10^17.4 cm⁻³ Nb-doped WSe₂ from growth at 650 °C and anion share 0.3 was studied in HSE06 defect energies in mass action (remark: an upper limit), where its log10 of the compensating charge per cm³ equals 12.
Within VASP (PBEsol with hybrid band edges), 10^20.7 cm⁻³ Ta-doped WS₂ from growth at 1100 °C and anion share 0.55 (remark: an upper limit) is found to have a log10 of the compensating charge per cm³ of 12.